Computed values

According to r2SCAN, a H interstitial defect neighboring a vacant O site in IGZO (InGaZnO$_4$) in P2/m (Ga and Zn ordered in rows, charge +1, Cs symmetry, atom: the defect's H, with 1 Ga and 2 Zn as neighbours) has a highest local vibrational mode (LVM) frequency with only this atom allowed to move of 1156 cm-1, a middle principal Einstein frequency of the atom with the rest of the lattice held fixed of 914 cm-1 and a lowest principal Einstein frequency of the atom with the rest of the lattice held fixed of 819 cm-1.